Crystal; Symmetry; Theory; Energy of mixing from CaSn2S3 and CaSn2Se3 in the I4/mmm structure [meV/atom]
orthorhombic Ca2Sn4Se5S; Cmmm; mBEEF; -2.697